DFT results

Formula; Space group; Theory; DOS at the Fermi level [per eV per atom]
TaNbIrPt; Pmmm, no. 47; r²SCAN; 0.64
Tl₃Ce₃FeSe₈; R3̄m, no. 166; r2SCAN+rVV10; 0.93
Sc₄BiSb₂Te; P2/m, no. 10; r2SCAN+rVV10; 0.30
CuCoAlSe₄; P4₁22, no. 91; r²SCAN; 0.56
Ti₆Ir₇Ga₁₆; Fm3̄m, no. 225; r²SCAN; 0.41
Hf₂MnCo₂Al₅; P4/mbm, no. 127; r²SCAN; 0.44
La₂Ni₈RhAl; Cmmm, no. 65; r²SCAN; 0.70
RuPdZnGa; Pmmm, no. 47; r²SCAN; 0.33
Rb3PtP2; C2/c; r2SCAN+rVV10; 0.13
AgZn₂In₂; C2/c, no. 15; r²SCAN; 0.36
Mn₂CoRh; Imm2, no. 44; r²SCAN; 0.56
Nb₂Cr₃B₄; P2₁/c, no. 14; r²SCAN; 0.49
YRuGa₃; Pm3̄m, no. 221; r²SCAN; 0.33
Ba₃RhAu₂; Pnma, no. 62; r²SCAN; 0.55
V₂Mo₂C₃; C2/m, no. 12; r²SCAN; 0.50
SrAgSi₂; Cmcm, no. 63; r²SCAN; 0.24
Ba₂InSn₃; Cm, no. 8; r²SCAN; 0.43
Ca₆SiBi₂; P6̄2m, no. 189; r2SCAN+rVV10; 0.55
Mg₂Pd₅P; Pbam, no. 55; r²SCAN; 0.36
WMoCo₆; Pmm2, no. 25; r²SCAN; 0.79
NbCoNi₂; P4/mmm, no. 123; r²SCAN; 0.15
Ni21Al2B6; Fm-3m; r²SCAN; 0.53
SrRu2Ge2; Fddd; r²SCAN; 0.20
Mn₃NiIr₁₂; P4/mmm, no. 123; r²SCAN; 0.90